Simulation summary

At the HSE level, Cs$_2$Sn(NH$_2$)$_6$ in P$\bar{3}$, no. 147 shows a calculated layer band gap of 3.68 eV.